Calculated properties

At the rVV10 level, C22H19NOSe in No. 1 (under an applied pressure of 2 GPa) (remark: doubtful: the cell isn't fully relaxed; without LO-TO splitting) shows a highest Γ-point phonon frequency of 3144 cm-1.

At the MACE-MPA-0 (machine-learned potential) level, InGaAl10N10As2 in P1 (+3% uniaxial strain along [100], other dimensions held) shows a strain energy of 8.422 meV per atom and a uniaxial tensile stress (negative in compression) of 6.912 GPa.

At the SCAN0 level, TiZrAg2Y2S8 in No. 12 shows a computed VBM–CBM gap of 2.02 eV.

At the MACE-MPA-0 (machine-learned potential) level, PtZnLa2O6 in No. 12 shows a lowest optical-branch frequency at the BZ center (negative for an imaginary mode) of 84.93 cm-1.